Compound	Symmetry	Functional	Result
La3AuZn2	#123	r²SCAN	interband ε2 (0.5 eV) 57; interband ε2 (0.75 eV) 45; interband ε2 (1 eV) 32; interband ε2 (1.25 eV) 31; interband ε2 (1.5 eV) 25; interband ε2 (2 eV) 19
HfVRh6	#123	r²SCAN	states at the Fermi level 0.60 per eV per atom